Calculated properties

Crystal, Space group, Case, Theory, Surface energy [J/m²]
calcium magnesium iridium oxide Ca2MgIrO6, P2_1/c, (111) facet, r2SCAN meta-GGA, 1.38
rubidium barium tungsten oxide RbBa7W8O32, P1, (101) facet, r2SCAN meta-GGA, 0.51
Cu-Zn-Al compound Cu4ZnAl5, P-3m1, (01-13) facet, r2SCAN meta-GGA, 1.24
copper zirconium sulfide CuZr4S8, F-43m, (311) facet, r2SCAN meta-GGA, 0.67
rhodium silicide Rh3Si7, Im-3m, (111) facet, r2SCAN meta-GGA, 1.25
zirconium oxide Zr2O, P312, (10-11) facet, r2SCAN+rVV10, 2.20
Ti-Rh-Zn compound TiRh3Zn2, P-3m1, (10-10) facet, r2SCAN+rVV10, 2.51
BiAlTeO6, P-31c, (10-10) surface, r2SCAN+rVV10, 1.22